Simulation summary

We ran r²SCAN+rVV10 on the reaction O-Si(nPr)(OMe)2* + H → O-Si(nPr)(OMe)* + MeOH (ligand's removal by a hydrogen atom; following O-H* + Si(nPr)(OMe)3 → O-Si(nPr)(OMe)2* + MeOH; the grafted Si is bonded to one O of the surface) on hydroxylated (101) surface of α-cristobalite SiO2, 4.9 OH nm⁻², all single silanols (1.63 nm² surface cell) and found that its Bader charge of the reacting Si atom at the transition state is 2.90 e, its Bader charge of the reacting O atom at the transition state is -1.29 e and its Bader charge of the reacting H atom at the transition state is 0.30 e.

We ran r²SCAN+rVV10 on the reaction [C5H7O2]* + HfCl4 → Cl* + [C5H7O2]HfCl3 at a full inhibitor layer of acetylacetone (enol) (bound by Hacac + NH2* → C5H7O2* + NH3; 3.4 per nm²), less one molecule per cell, on a-Si3N4 surface bearing 4.3 NH2 groups and 4.3 NH groups per nm² (1.16 nm² supercell) (remark: an unconfirmed saddle; one patch of a glass that a learned potential made; the slab has a lower form) and found that its Bader charge of the reacting Si atom at the transition state is 3.08 e, its Bader charge of the reacting O atom at the transition state is -1.31 e, its Bader charge of the reacting Hf atom at the transition state is 2.55 e and its Bader charge of the reacting Cl atom at the transition state is -0.67 e.